## Hf₃Zr₂Si₄ in P2₁/c
DFT-r2SCAN results
shear modulus: 97 GPa
elastic modulus: 239 GPa

## AuSb3 in R-3m
r2SCAN+rVV10 results
shear modulus: 32 GPa
elastic modulus: 85 GPa

## Pd₂Al in Cmmm
DFT-r2SCAN results
shear modulus: 54 GPa
elastic modulus: 147 GPa

## Hf₃NbMn₈ in P3m1, nonmagnetic calculation
DFT-r2SCAN results
shear modulus: 39.9 GPa
elastic modulus: 113 GPa